Relaxed structures from a DFT study of the reaction O-H* + SiH3(NiPr2) → O-SiH3* + HNiPr2 (first ligand exchange) on hydroxylated β-Ga2O3(010), with 5.8 terminal OH and 5.8 bridging OH per nm²

They can include metastable forms, forms that only their symmetry keeps from distorting, and reference structures, such as a clean host or a free molecule. Many lattices were held, and may come from another functional. Learned potentials proposed many of the starting structures, and made any amorphous part.

A slab (48 Ga, 34 H, 88 O and 1 Si atoms), relaxed in r2SCAN+rVV10 with the first 64 atoms held:
171
Lattice="11.595 0 0 -2.9132 11.8541 0 0 0 30" pbc="T T F"
H 0.086 2.013 6
H 5.876 2.017 6.003
H 3.481 5.823 6.08
H 9.279 5.826 6.08
H 0.776 6.104 6.14
H 6.575 6.106 6.142
H 3.143 9.469 6.338
H 8.938 9.467 6.337
O 2.661 6.245 6.365
O 8.458 6.245 6.366
O -0.102 5.953 6.536
O 5.697 5.956 6.537
O 2.764 10.25 6.752
O 8.56 10.249 6.75
O -0.211 1.915 6.909
O 5.583 1.913 6.912
H -0.789 7.461 7.335
H 5.008 7.463 7.335
H 4.661 0.448 7.402
H 10.461 0.448 7.402
H -1.98 11.414 7.382
H 3.818 11.414 7.382
H 4.384 3.201 7.571
H 10.173 3.206 7.567
Ga 0.117 4.928 8.009
Ga 5.914 4.929 8.009
Ga 2.827 6.977 7.999
Ga 8.624 6.977 8
O 1.466 0.061 8.066
O 7.263 0.061 8.067
O -1.32 7.886 8.054
O 4.477 7.888 8.054
O 1.3 11.826 8.139
O 7.098 11.827 8.137
O 1.547 3.789 8.156
O 7.344 3.789 8.156
O 4.306 3.982 8.152
O 10.102 3.982 8.155
O 1.374 8.075 8.207
O 7.172 8.075 8.207
Ga 1.709 9.922 8.244
Ga 7.506 9.922 8.243
Ga 1.116 1.959 8.26
Ga 6.912 1.959 8.261
Ga 2.921 4.041 9.534
Ga 8.717 4.042 9.535
Ga 4.236 1.048 9.645
Ga 10.034 1.049 9.644
O 2.686 2.036 9.598
O 8.483 2.036 9.598
O 0.06 5.902 9.586
O 5.857 5.903 9.587
O 2.857 5.961 9.554
O 8.654 5.961 9.555
Ga -0.029 7.827 9.558
Ga 5.768 7.827 9.558
O 0.17 9.835 9.603
O 5.967 9.835 9.604
Ga -1.381 10.825 9.586
Ga 4.416 10.825 9.586
O 2.834 9.941 9.747
O 8.632 9.941 9.747
O 0.026 1.931 9.768
O 5.823 1.93 9.769
O -1.291 7.885 11.048
O 4.504 7.892 11.045
O 7.344 3.848 11.142
O 1.545 3.851 11.136
O 4.151 3.971 11.055
O 9.949 3.973 11.06
Ga -0.036 4.846 11.087
Ga 5.763 4.838 11.077
Ga 2.901 7.003 11.079
Ga 8.695 7.002 11.079
O 1.328 8.011 11.148
O 7.124 8.013 11.144
O 4.276 0.047 11.196
O 10.074 0.048 11.193
Ga 1.326 1.874 11.221
Ga 7.123 1.872 11.23
Ga 1.554 9.989 11.224
Ga 7.346 9.989 11.217
O -1.404 11.817 11.159
O 4.394 11.815 11.165
Ga 2.983 4.046 12.574
Ga 8.788 4.039 12.587
O 0.045 5.895 12.607
O 5.844 5.904 12.583
O 2.818 5.965 12.604
O 8.614 5.958 12.601
Ga -0.124 7.816 12.582
Ga 5.667 7.824 12.579
Ga 4.357 1.061 12.746
Ga 10.148 1.061 12.741
O 2.773 2.057 12.666
O 8.569 2.058 12.673
O 0.102 9.798 12.661
O 5.892 9.809 12.66
Ga -1.473 10.802 12.71
Ga 4.318 10.818 12.729
O 0.163 1.943 12.753
O 5.971 1.93 12.763
O 2.708 9.934 12.767
O 8.505 9.932 12.756
O 4.294 3.996 14.02
O 10.085 3.987 14.046
O -1.418 7.872 14.031
O 4.373 7.862 14.035
Ga 0.075 4.878 14.14
Ga 5.879 4.894 14.108
Ga 8.593 6.974 14.139
Ga 1.422 1.897 14.241
O 1.65 3.917 14.172
O 7.435 3.906 14.198
Ga 2.794 6.958 14.156
O 1.234 7.946 14.199
O 7.028 7.953 14.168
Ga 7.239 9.961 14.247
O 4.274 0.036 14.277
O 10.077 0.04 14.275
Ga 7.219 1.898 14.285
Ga 1.445 9.96 14.262
O -1.417 11.823 14.254
O 4.366 11.83 14.287
Ga 3.203 4.002 15.537
Ga 8.991 4.017 15.57
O 5.891 5.955 15.636
Ga -0.319 7.849 15.561
Ga 5.488 7.852 15.553
O 0.038 9.705 15.63
O 5.845 9.698 15.618
O 0.09 1.995 15.709
O 5.838 1.965 15.691
O 2.774 2.165 15.658
O 8.61 2.167 15.659
O 0.077 5.94 15.671
O 2.844 5.892 15.702
O 8.626 5.916 15.67
Ga 4.216 1.033 15.845
Ga 10.052 1.048 15.842
O 2.738 9.906 15.786
O 8.536 9.884 15.773
Ga -1.414 10.814 15.813
Ga 4.398 10.811 15.845
H 5.758 2.759 16.257
H -0.427 5.476 16.386
H 5.434 5.461 16.362
H 3.38 6.413 16.383
H 9.148 6.413 16.372
H 0.639 1.798 16.49
H 2.198 10.332 16.5
H 7.988 10.327 16.471
O 4.54 4.042 16.889
O -1.412 7.542 17.036
O 4.403 7.519 17.034
O 10.093 4.227 17.055
O 1.491 11.839 17.311
O 7.356 11.836 17.3
H -1.873 8.323 17.357
H 3.985 8.298 17.416
O -1.36 11.779 17.35
O 4.611 11.554 17.474
H 0.62 11.711 17.724
H 6.474 11.712 17.703
H 6.743 0.19 17.761
H 4.243 4.029 17.804
H -2.234 11.781 17.772
Si 10.27 3.578 18.537
H 0.004 2.909 18.641
H 9.217 2.564 18.808
H 10.208 4.635 19.577

A slab (48 Ga, 34 H, 88 O and 1 Si atoms), relaxed in r2SCAN+rVV10 with the first 64 atoms held:
171
Lattice="11.595 0 0 -2.9132 11.8541 0 0 0 30" pbc="T T F"
H 0.086 2.013 6
H 5.876 2.017 6.003
H 3.481 5.823 6.08
H 9.279 5.826 6.08
H 0.776 6.104 6.14
H 6.575 6.106 6.142
H 3.143 9.469 6.338
H 8.938 9.467 6.337
O 2.661 6.245 6.365
O 8.458 6.245 6.366
O -0.102 5.953 6.536
O 5.697 5.956 6.537
O 2.764 10.25 6.752
O 8.56 10.249 6.75
O -0.211 1.915 6.909
O 5.583 1.913 6.912
H -0.789 7.461 7.335
H 5.008 7.463 7.335
H 4.661 0.448 7.402
H 10.461 0.448 7.402
H -1.98 11.414 7.382
H 3.818 11.414 7.382
H 4.384 3.201 7.571
H 10.173 3.206 7.567
Ga 0.117 4.928 8.009
Ga 5.914 4.929 8.009
Ga 2.827 6.977 7.999
Ga 8.624 6.977 8
O 1.466 0.061 8.066
O 7.263 0.061 8.067
O -1.32 7.886 8.054
O 4.477 7.888 8.054
O 1.3 11.826 8.139
O 7.098 11.827 8.137
O 1.547 3.789 8.156
O 7.344 3.789 8.156
O 4.306 3.982 8.152
O 10.102 3.982 8.155
O 1.374 8.075 8.207
O 7.172 8.075 8.207
Ga 1.709 9.922 8.244
Ga 7.506 9.922 8.243
Ga 1.116 1.959 8.26
Ga 6.912 1.959 8.261
Ga 2.921 4.041 9.534
Ga 8.717 4.042 9.535
Ga 4.236 1.048 9.645
Ga 10.034 1.049 9.644
O 2.686 2.036 9.598
O 8.483 2.036 9.598
O 0.06 5.902 9.586
O 5.857 5.903 9.587
O 2.857 5.961 9.554
O 8.654 5.961 9.555
Ga -0.029 7.827 9.558
Ga 5.768 7.827 9.558
O 0.17 9.835 9.603
O 5.967 9.835 9.604
Ga -1.381 10.825 9.586
Ga 4.416 10.825 9.586
O 2.834 9.941 9.747
O 8.632 9.941 9.747
O 0.026 1.931 9.768
O 5.823 1.93 9.769
O -1.294 7.888 11.046
O 4.503 7.888 11.048
O 1.545 3.849 11.139
O 7.342 3.847 11.139
O 4.15 3.971 11.055
O 9.947 3.969 11.055
Ga -0.037 4.837 11.075
Ga 5.762 4.837 11.075
Ga 2.896 7.001 11.081
Ga 8.695 7.003 11.081
O 1.327 8.014 11.144
O 7.124 8.014 11.145
O 4.276 0.05 11.197
O 10.074 0.049 11.196
Ga 1.327 1.87 11.228
Ga 7.125 1.869 11.229
Ga 1.554 9.992 11.22
Ga 7.35 9.992 11.22
O -1.402 11.814 11.164
O 4.397 11.813 11.165
Ga 2.983 4.04 12.576
Ga 8.782 4.038 12.577
O 0.048 5.903 12.58
O 5.845 5.903 12.58
O 2.818 5.961 12.608
O 8.614 5.957 12.604
Ga -0.128 7.822 12.578
Ga 5.67 7.821 12.577
Ga 4.354 1.067 12.748
Ga 10.152 1.063 12.748
O 2.771 2.06 12.675
O 8.57 2.056 12.675
O 0.096 9.803 12.662
O 5.895 9.8 12.663
Ga -1.476 10.816 12.728
Ga 4.322 10.815 12.73
O 0.172 1.933 12.758
O 5.971 1.93 12.758
O 2.711 9.93 12.757
O 8.509 9.932 12.758
O 4.294 4.004 14.02
O 10.094 4.002 14.019
O 4.386 7.85 14.049
O -1.416 7.852 14.037
Ga 0.086 4.896 14.106
Ga 5.884 4.89 14.102
O 1.645 3.913 14.193
O 7.445 3.911 14.187
Ga 8.6 6.95 14.157
Ga 2.796 6.965 14.155
O 1.235 7.942 14.175
O 7.042 7.939 14.177
Ga 1.443 9.962 14.247
O 4.264 0.035 14.274
O 10.065 0.031 14.274
Ga 1.409 1.895 14.283
Ga 7.21 1.89 14.282
Ga 7.251 9.959 14.25
O -1.438 11.826 14.287
O 4.362 11.82 14.291
Ga 3.214 3.989 15.54
Ga 9.016 3.995 15.542
Ga 5.518 7.848 15.546
O 5.908 5.947 15.636
O 0.114 5.952 15.638
Ga -0.301 7.85 15.555
O 0.047 9.696 15.616
O 5.856 9.693 15.614
O 0.018 1.97 15.67
O 5.813 1.982 15.659
O 2.78 2.161 15.67
O 8.577 2.166 15.667
O 2.859 5.894 15.702
O 8.656 5.889 15.708
O 2.74 9.869 15.739
O 8.541 9.881 15.77
Ga -1.405 10.803 15.843
Ga 4.387 10.78 15.843
Ga 4.215 1.015 15.854
Ga 10.004 1.015 15.851
H -0.052 2.755 16.249
H 5.762 2.758 16.249
H -0.344 5.459 16.364
H 5.442 5.463 16.363
H 3.39 6.382 16.385
H 9.194 6.407 16.387
H 2.211 10.224 16.49
H 8 10.301 16.486
O 10.354 4.047 16.893
O 4.53 4.07 16.909
O -1.372 7.508 17.044
O 4.442 7.6 17.05
O 7.324 11.826 17.313
O 1.536 11.851 17.33
H -1.769 8.287 17.446
O -1.24 11.548 17.476
O 4.559 11.558 17.459
H 0.661 11.697 17.733
H 6.45 11.67 17.717
H 6.622 0.042 17.773
H 0.839 0.089 17.764
H 4.227 3.964 17.815
H 10.057 4.016 17.808
Si 4.44 8.134 18.593
H 5.701 8.85 18.916
H 3.286 9.031 18.851
H 4.321 6.96 19.502

A slab (48 Ga, 34 H, 88 O and 1 Si atoms), relaxed in r2SCAN+rVV10 with the first 64 atoms held:
171
Lattice="11.595 0 0 -2.9132 11.8541 0 0 0 30" pbc="T T F"
H 0.086 2.013 6
H 5.876 2.017 6.003
H 3.481 5.823 6.08
H 9.279 5.826 6.08
H 0.776 6.104 6.14
H 6.575 6.106 6.142
H 3.143 9.469 6.338
H 8.938 9.467 6.337
O 2.661 6.245 6.366
O 8.458 6.245 6.366
O -0.102 5.953 6.536
O 5.697 5.956 6.538
O 8.56 10.249 6.75
O 2.764 10.25 6.752
O -0.211 1.915 6.909
O 5.583 1.913 6.912
H -0.789 7.461 7.334
H 5.008 7.463 7.335
H 4.661 0.448 7.402
H 10.461 0.448 7.402
H -1.98 11.414 7.382
H 3.818 11.414 7.382
H 4.384 3.201 7.571
H 10.173 3.206 7.567
Ga 0.117 4.928 8.009
Ga 5.914 4.929 8.009
Ga 2.827 6.977 7.999
Ga 8.624 6.977 8
O 1.466 0.061 8.066
O 7.262 0.062 8.067
O -1.32 7.886 8.054
O 4.476 7.888 8.054
O 1.3 11.826 8.138
O 7.098 11.827 8.137
O 1.547 3.789 8.156
O 7.344 3.789 8.156
O 4.306 3.982 8.152
O 10.102 3.982 8.155
O 1.374 8.075 8.206
O 7.172 8.075 8.206
Ga 1.709 9.922 8.244
Ga 7.506 9.922 8.244
Ga 1.116 1.959 8.26
Ga 6.912 1.959 8.261
Ga 2.921 4.041 9.534
Ga 8.717 4.042 9.535
Ga 4.236 1.048 9.644
Ga 10.034 1.049 9.644
O 2.686 2.036 9.598
O 8.483 2.036 9.598
O 0.06 5.902 9.586
O 5.857 5.903 9.587
O 2.857 5.961 9.554
O 8.654 5.961 9.554
Ga -0.03 7.827 9.558
Ga 5.768 7.827 9.558
O 0.17 9.834 9.603
O 5.967 9.835 9.604
Ga -1.381 10.825 9.586
Ga 4.416 10.825 9.586
O 2.834 9.941 9.747
O 8.632 9.941 9.747
O 0.026 1.931 9.768
O 5.823 1.93 9.769
O -1.294 7.89 11.046
O 1.548 3.85 11.142
O 7.342 3.851 11.138
O 4.152 3.974 11.058
O 9.948 3.971 11.055
Ga -0.034 4.837 11.076
Ga 5.762 4.846 11.087
Ga 2.897 7.001 11.079
Ga 8.696 7.002 11.08
O 4.505 7.886 11.051
O 1.325 8.011 11.142
O 7.125 8.011 11.147
O 4.277 0.047 11.193
O 10.075 0.048 11.196
Ga 1.326 1.874 11.23
Ga 7.124 1.874 11.224
Ga 1.548 9.988 11.215
Ga 7.352 9.989 11.222
O -1.403 11.816 11.164
O 4.395 11.818 11.158
Ga 2.992 4.041 12.587
Ga 8.782 4.043 12.576
O 0.049 5.901 12.583
O 5.844 5.899 12.604
O 2.822 5.963 12.608
O 8.614 5.962 12.605
Ga -0.131 7.82 12.579
Ga 5.672 7.817 12.583
Ga 4.35 1.064 12.74
Ga 10.156 1.066 12.744
O 2.772 2.058 12.671
O 8.57 2.057 12.666
O 0.092 9.807 12.657
O 5.899 9.797 12.661
O 2.709 9.925 12.749
Ga -1.479 10.82 12.728
Ga 4.322 10.803 12.708
O 0.177 1.932 12.764
O 5.963 1.939 12.759
O 8.508 9.932 12.762
O 4.295 3.983 14.033
O 10.093 3.998 14.02
O -1.423 7.859 14.035
O 4.388 7.872 14.049
Ga 0.087 4.891 14.108
Ga 5.875 4.886 14.139
Ga 2.798 6.986 14.142
O 1.647 3.907 14.203
O 7.444 3.91 14.179
Ga 8.595 6.955 14.157
O 7.038 7.946 14.194
O 1.226 7.95 14.163
Ga 1.433 9.96 14.237
O 4.276 0.035 14.267
O 10.079 0.035 14.272
Ga 1.431 1.898 14.286
Ga 7.214 1.897 14.252
Ga 7.247 9.962 14.255
O -1.43 11.828 14.289
O 4.383 11.819 14.253
Ga 9.002 3.998 15.538
O 8.584 2.159 15.65
Ga 3.215 4.011 15.572
O 0.098 5.954 15.635
Ga -0.309 7.849 15.554
Ga 5.507 7.845 15.559
O 0.047 9.695 15.618
O 5.848 9.706 15.633
O 0.05 1.967 15.689
O 2.83 2.16 15.656
O 2.832 5.923 15.672
O 5.876 5.942 15.67
O 8.643 5.89 15.704
O 2.738 9.869 15.732
Ga 4.257 1.02 15.845
Ga 10.026 1.031 15.839
O 5.906 1.958 15.77
O 8.537 9.892 15.776
Ga -1.403 10.806 15.845
Ga 4.376 10.789 15.802
H -0.026 2.756 16.262
H -0.357 5.459 16.361
H 5.359 5.452 16.377
H 3.329 6.387 16.391
H 9.18 6.41 16.385
H 6.474 1.558 16.47
H 2.197 10.223 16.475
H 7.996 10.305 16.494
O 10.339 4.041 16.889
O 4.306 4.318 17.046
O -1.39 7.512 17.038
O 4.429 7.647 17.061
O 7.299 0.001 17.285
O 1.521 11.838 17.325
O 7.295 11.841 17.311
H 4.74 3.529 17.385
H -1.79 8.291 17.439
O -1.229 11.538 17.482
H 0.632 11.705 17.708
H 6.425 11.71 17.72
H 0.876 0.129 17.768
H 10.048 4.046 17.806
H 3.575 11.698 17.795
Si 4.387 8.299 18.552
H 3.29 9.303 18.659
H 5.666 8.991 18.869
H 4.143 7.244 19.565

A slab (48 Ga, 34 H, 88 O and 1 Si atoms), relaxed in r2SCAN+rVV10 with the first 64 atoms held:
171
Lattice="11.595 0 0 -2.9132 11.8541 0 0 0 30" pbc="T T F"
H 0.086 2.013 6
H 5.876 2.017 6.003
H 3.481 5.823 6.08
H 9.279 5.826 6.08
H 0.776 6.104 6.14
H 6.575 6.106 6.142
H 3.143 9.469 6.338
H 8.938 9.467 6.337
O 2.661 6.245 6.365
O 8.458 6.245 6.366
O -0.102 5.953 6.536
O 5.697 5.956 6.537
O 2.764 10.25 6.752
O 8.56 10.249 6.75
O -0.211 1.915 6.909
O 5.583 1.913 6.912
H -0.789 7.461 7.335
H 5.008 7.463 7.335
H 4.661 0.448 7.402
H 10.461 0.448 7.402
H -1.98 11.414 7.382
H 3.818 11.414 7.382
H 4.384 3.201 7.571
H 10.173 3.206 7.567
Ga 0.117 4.928 8.009
Ga 5.914 4.929 8.009
Ga 2.827 6.977 7.999
Ga 8.624 6.977 8
O 1.466 0.061 8.066
O 7.263 0.061 8.067
O -1.32 7.886 8.054
O 4.477 7.888 8.054
O 1.3 11.826 8.139
O 7.098 11.827 8.137
O 1.547 3.789 8.156
O 7.344 3.789 8.156
O 4.306 3.982 8.152
O 10.102 3.982 8.155
O 1.374 8.075 8.207
O 7.172 8.075 8.207
Ga 1.709 9.922 8.244
Ga 7.506 9.922 8.243
Ga 1.116 1.959 8.26
Ga 6.912 1.959 8.261
Ga 2.921 4.041 9.534
Ga 8.717 4.042 9.535
Ga 4.236 1.048 9.645
Ga 10.034 1.049 9.644
O 2.686 2.036 9.598
O 8.483 2.036 9.598
O 0.06 5.902 9.586
O 5.857 5.903 9.587
O 2.857 5.961 9.554
O 8.654 5.961 9.555
Ga -0.029 7.827 9.558
Ga 5.768 7.827 9.558
O 0.17 9.835 9.603
O 5.967 9.835 9.604
Ga -1.381 10.825 9.586
Ga 4.416 10.825 9.586
O 2.834 9.941 9.747
O 8.632 9.941 9.747
O 0.026 1.931 9.768
O 5.823 1.93 9.769
O -1.295 7.889 11.047
O 4.503 7.891 11.049
O 1.544 3.847 11.138
O 7.343 3.85 11.14
O 4.152 3.968 11.052
O 9.948 3.973 11.055
Ga -0.036 4.838 11.076
Ga 5.761 4.838 11.076
Ga 2.897 7.005 11.077
Ga 8.695 7.003 11.081
O 1.327 8.014 11.146
O 7.124 8.015 11.146
O 4.278 0.048 11.196
O 10.073 0.048 11.196
Ga 1.326 1.868 11.227
Ga 7.126 1.87 11.229
Ga 1.553 9.991 11.222
Ga 7.352 9.991 11.222
O -1.401 11.812 11.165
O 4.397 11.814 11.164
Ga 2.985 4.037 12.571
Ga 8.782 4.042 12.578
O 0.055 5.906 12.58
O 5.845 5.907 12.58
O 2.82 5.957 12.598
O 8.614 5.964 12.609
Ga -0.131 7.824 12.581
Ga 5.671 7.824 12.58
Ga 4.357 1.065 12.745
O 2.773 2.055 12.671
O 8.571 2.059 12.675
O 0.098 9.801 12.664
O 5.894 9.802 12.67
Ga -1.475 10.813 12.728
Ga 4.321 10.816 12.728
Ga 10.149 1.059 12.75
O 0.17 1.926 12.756
O 5.972 1.932 12.758
O 2.712 9.929 12.761
O 8.508 9.932 12.762
O 4.302 3.996 14.011
O 10.095 4.009 14.018
O -1.408 7.852 14.048
O 4.381 7.852 14.048
Ga 0.09 4.895 14.104
Ga 5.885 4.896 14.103
Ga 2.797 6.956 14.144
O 1.646 3.904 14.178
O 7.444 3.917 14.187
Ga 8.601 6.962 14.16
O 1.246 7.946 14.184
O 7.038 7.945 14.183
O 4.268 0.032 14.271
O 10.061 0.031 14.281
Ga 1.408 1.891 14.275
Ga 7.212 1.896 14.282
Ga 1.452 9.96 14.254
Ga 7.245 9.958 14.257
O -1.437 11.823 14.286
O 4.365 11.826 14.283
Ga 3.216 3.978 15.526
Ga 9.019 4.005 15.542
O 0.12 5.946 15.637
O 5.909 5.957 15.638
Ga -0.282 7.847 15.566
Ga 5.495 7.851 15.56
O 0.054 9.697 15.618
O 5.843 9.689 15.638
O 0.021 1.978 15.662
O 5.813 1.984 15.659
O 2.778 2.155 15.666
O 8.584 2.177 15.66
O 2.855 5.868 15.676
O 8.657 5.897 15.711
Ga 4.215 1.016 15.846
O 2.744 9.905 15.775
O 8.536 9.882 15.772
Ga -1.405 10.796 15.84
Ga 4.395 10.81 15.849
Ga 10.007 1.026 15.855
H -0.038 2.758 16.248
H 5.748 2.768 16.238
H 3.426 6.348 16.338
H -0.339 5.451 16.363
H 5.452 5.469 16.366
H 9.196 6.411 16.39
H 2.202 10.319 16.493
H 8.004 10.313 16.488
O 4.536 4.062 16.895
O 10.356 4.053 16.895
O 4.394 7.526 17.036
O -1.354 7.507 17.054
O 1.535 11.84 17.318
O 7.355 11.836 17.314
O 4.613 11.707 17.397
H -1.722 8.287 17.48
O -1.233 11.54 17.473
H 6.682 0.189 17.726
H 0.657 11.681 17.714
H 6.482 11.699 17.727
H 0.849 0.087 17.761
H 4.236 3.953 17.802
H 10.057 4.05 17.809
H 2.109 7.99 18.063
Si 3.574 8.1 18.322
H 3.908 9.507 18.635
H 3.878 7.256 19.509

A free molecule (6 C, 15 H and 1 N atoms), relaxed in r2SCAN+rVV10:
22
pbc="F F F"
H 0.358 -0.063 -1.484
C -1.833 -1.3 -1.267
C -1.149 -0.476 -0.187
C -1.85 0.872 -0.009
N 0.274 -0.383 -0.522
C 1.113 0.462 0.328
C 1.136 -0.073 1.752
C 2.512 0.49 -0.268
H -2.884 -1.47 -1.024
H -1.795 -0.775 -2.229
H -1.337 -2.266 -1.386
H -1.221 -1.03 0.758
H -1.757 1.474 -0.92
H -1.433 1.449 0.82
H -2.916 0.728 0.191
H 0.742 1.503 0.363
H 1.466 -1.117 1.755
H 0.151 -0.028 2.225
H 1.824 0.514 2.365
H 2.934 -0.518 -0.284
H 2.496 0.869 -1.295
H 3.168 1.137 0.319
